Calculations on SiGe (F-43m) with a substitutional vanadium concentration of 1.5×10²¹ cm⁻³ (6.25% of the germanium sublattice) (chemically ordered alloy, periodic neutral impurities, r2SCAN lattice of the undoped host, spin-orbit coupling neglected) with DFT-r2SCAN (remark: not checked against measurements) yield a band centre of the minority-spin V d states in the conduction band above the VBM of 1.92 eV, a lowest energy of the minority-spin V d-like level lying in the conduction band, measured from the valence-band maximum of 0.89 eV, an upper band edge of the V d level (minority spin) in the CB above the VB edge of 2.57 eV, an electron occupancy of the spin-down (minority) V d level in the conduction band of 0.0 % and a fraction of the minority-spin V d conduction-band state localized on V of 43 %.